ordered Sn0.5Si0.5O2 (C2), uniaxial strain ∥ [010]: +1.6% by HSE06@PBE -> theoretical smallest direct gap 4.826 eV
ordered Si0.5Ge0.5 (P63mc), biaxially strained by -3% in the (11-20) plane by GFN1-xTB (tight binding) -> lowest optical phonon at the zone centre (negative if imaginary) 43.58 cm⁻¹